DFT results

## AlTi6SiC4 (P-6m2), (0001)-plane biaxial strain: -0.75%
DFT-PBEsol results
unit cell dimension a: 3.026 Å
lattice parameter c: 18.10 Å
density: 4.517 g/cm^3
avg. NN distance rNN: 2.195 Å
minimum distance from Al to its nearest neighbors: 2.866 Å
longest Al–X distance (X = first-shell neighbor): 3.026 Å
experiment: unstrained Ti3Si0.5Al0.5C2 (alloy, P63/mmc): density = 4.35 g/cm³ (polycrystal, 298 K)

## InGa2P2As (Imm2)
DFT-PBEsol results
unit cell dimension a: 3.978 Å
b-axis lattice constant: 12.01 Å
lattice parameter c: 5.664 Å
density: 4.801 g/cm^3
avg. NN distance rNN: 2.403 Å
minimum distance from In to its nearest neighbors: 2.545 Å

## InSc2Y2N5 (I4/mmm), (001)-plane biaxial strain: -2.4%
DFT-PBEsol results
unit cell dimension a: 3.245 Å
lattice parameter c: 23.55 Å
density: 6.061 g/cm^3
avg. NN distance rNN: 2.284 Å
minimum distance from Y to its nearest neighbors: 2.295 Å
longest Y–X distance (X = first-shell neighbor): 2.551 Å

## ordered Sn0.0625Ge0.0625Si0.875 (P-42m)
DFT-PBEsol results
unit cell dimension a: 5.520 Å
lattice parameter c: 11.04 Å
density: 2.886 g/cm^3
avg. NN distance rNN: 2.377 Å

## ordered GaTe0.25Se0.75 (P3m1), under uniaxial strain of -1.5% in the [1-100] direction
PBE+D3(BJ) results
unit cell dimension a: 3.818 Å
lattice parameter c: 32.27 Å
density: 5.195 g/cm^3
avg. NN distance rNN: 2.485 Å
minimum distance from Ga to its nearest neighbors: 2.443 Å
longest Ga–X distance (X = first-shell neighbor): 2.618 Å

## Al2Mn3V (R-3c)
DFT-PBE results
unit cell dimension a: 4.633 Å
lattice parameter c: 24.81 Å

## MoTaS2Te2 (P-6m2), under uniaxial strain of -1.6% in the [0001] direction
rev-vdW-DF2 results
unit cell dimension a: 3.324 Å
lattice parameter c: 13.34 Å
density: 7.757 g/cm^3
avg. NN distance rNN: 2.626 Å
minimum distance from Te to its nearest neighbors: 2.805 Å
longest Te–X distance (X = first-shell neighbor): 2.805 Å

## Sn2ZrSr3O9 (P-3m1)
DFT-PBE results
unit cell dimension a: 5.836 Å
lattice parameter c: 7.152 Å
density: 5.789 g/cm^3
avg. NN distance rNN: 2.223 Å

## Ba2SrHfTi2O9 (Cmmm)
DFT-PBE results
unit cell dimension a: 5.749 Å
b-axis lattice constant: 17.21 Å
lattice parameter c: 4.086 Å
density: 6.412 g/cm^3
avg. NN distance rNN: 2.165 Å

## ordered Si0.5Ge0.125Sn0.375 (Cm), (001)-plane biaxial strain: +2.4%
DFT-PBE results
unit cell dimension a: 8.620 Å
b-axis lattice constant: 8.547 Å
lattice parameter c: 5.851 Å
density: 4.169 g/cm^3
avg. NN distance rNN: 2.531 Å
minimum distance from Ge to its nearest neighbors: 2.511 Å

## tetragonal WSi2 (I4/mmm), -2.4% biaxial strain in the (001) plane
DFT-PBE results
unit cell dimension a: 3.152 Å
lattice parameter c: 7.944 Å
density: 10.10 g/cm^3
avg. NN distance rNN: 2.590 Å
minimum distance from Si to its nearest neighbors: 2.590 Å
longest Si–X distance (X = first-shell neighbor): 2.652 Å
experiment: unstrained WSi2 (I4/mmm): density = 9.8 g/cm³; unstrained WSi2 (MoSi2 type, I4/mmm): a = 3.212, c = 7.835 Å

## Ni2PdCoGe4 (Pm), under uniaxial strain of -1.5% in the [100] direction
DFT-PBEsol results
unit cell dimension a: 5.388 Å
b-axis lattice constant: 3.415 Å
lattice parameter c: 5.921 Å
density: 8.736 g/cm^3
avg. NN distance rNN: 2.346 Å
minimum distance from Pd to its nearest neighbors: 2.405 Å